Simulation summary

With HSE06, we obtain for In substituting for Ca in CaRuO3 (P6322) (1 in 6) (remark: doubtful: the cell isn't fully relaxed) a substitution energy of 2.70 eV.

As measured, V (bcc, Im-3m) has a mean surface energy of 2.5 J/m². Calculations on the (111) bcc V surface (7.7 Å film) with HSE06 (remark: doubtful: it includes the strain energy of another functional's geometry) yield a surface energy of 2.84 J/m².

Calculations on the (100) YInSe3 surface (P2_1/m) (13.9 Å film) with HSE06 yield a calculated smallest direct gap of 2.591 eV.

Calculations on V substituting for W (site 1 of 2) in Ca3WO6 (R-3) (1 in 4) with r2SCAN+D3(BJ) yield a substitution energy of 2.73 eV.

Calculations on a neutral vacancy on the Sr sublattice (V_Sr) in SrPt4Ge2 (P4_2/mnm) (28-atom cell, from the pure elements) with LAK (remark: doubtful: it includes the strain energy of another functional's geometry) yield a formation energy of 2.10 eV.

With r2SCAN, we obtain for P substituting for Si (site 2 of 2) in AuSiAs (P1) (1 in 12) a substitution energy of 0.28 eV.

With HSE06, we obtain for the (010) surface of CdZn3S2Se2 (Cm) (5.9 Å film) a surface energy of 0.41 J/m².

Calculations on Zr substituting for Ta in TaMo3 (P4/nmm) (1 in 8) with BEEF-vdW (remark: doubtful: it includes the strain energy of another functional's geometry) yield a substitution energy of 0.36 eV.

Calculations on AgAuAl2 (P-1) with r2SCAN yield a volume of 16.9 Å³ per atom.

With r2SCAN+SOC, we obtain for LaRhNiAl2 (Cmme) a density of states within about 0.4 eV of the Fermi level of 0.601 states/eV per atom.

Calculations on a neutral vacancy on the Mg sublattice (V_Mg) in Mg2In5Bi (Pbam) (32-atom cell) with r2SCAN yield a density of states within about 0.4 eV of the Fermi level of 0.421 states/eV per atom.

Calculations on Co at the Mg position (Co_Mg) in antifluorite Mg2Ge (Fm-3m) (1 in 32) with HSE06 (remark: doubtful: it includes the strain energy of another functional's geometry) yield a substitution energy of 0.94 eV.

Calculations on Ga2Te2Se (Cc) with GLLB-SC (remark: doubtful) yield an electron effective mass of 0.30 electron masses.

Calculations on the (100) CeCuOTe surface (P4/nmm) (12.1 Å film) with optPBE-vdW (remark: doubtful: it includes the strain energy of another functional's geometry) yield a surface energy of 0.78 J/m².

Calculations on a (010) film of Sr2FeTaO6 (about 11 Å thick) with r2SCAN (remark: not the ground state) yield an electron affinity of 4.19 eV.

With r2SCAN+SOC, we obtain for RhPtNiAl3 (P4mm) a density of states within about 0.4 eV of the Fermi level of 0.377 states/eV per atom.

Calculations on Cs at the Rb position (Cs_Rb) in RbNaMg2P2 (P4mm) (1 in 8) with r2SCAN+D3(BJ)-ATM yield a substitution energy of 0.12 eV.

Calculations on ordered CdS0.2Se0.8 (Cm) with r2SCAN yield a lattice constant a of 14.28 Å, a lattice constant b of 4.305 Å and a lattice constant c of 10.54 Å.

Calculations on neutral Au on the K site (Au_K) in RbKAuSb (P2_1/m) (32-atom cell) with DSH yield a calculated widest gap near the Fermi level of 1.921 eV and a calculated gap between filled and empty levels of 1.921 eV.

Calculations on Zn2WO4 (C2/c) with optB86b-vdW yield a calculated widest gap near the Fermi level of 1.232 eV and a calculated gap between filled and empty levels of 1.232 eV.

With r2SCAN, we obtain for the (001) NaO2Cl surface (C2/c) (11.4 Å film) a calculated smallest direct gap of 3.026 eV.

With r2SCAN+D3(BJ), we obtain for a nanosheet of WMoS2Se2 (P2/m) (3 layers) a cleavage energy of 0.49 J/m².

Calculations on Fe at the Mn position (Fe_Mn) in ilmenite-type CoMnO3 (1 in 8) with r2SCAN+rVV10 yield a net spin moment of the cell of 1 μB and a largest spin moment on one atom of 3.823 μB.

With r2SCAN, we obtain for BaIrPtS6 (P312) a density of 5.225 g/cm³, a mean distance to the nearest neighbour of 2.431 Å, a lattice constant a of 6.153 Å, a lattice constant c of 6.951 Å and a mean distance from S to its 2 nearest neighbours of 2.345 Å.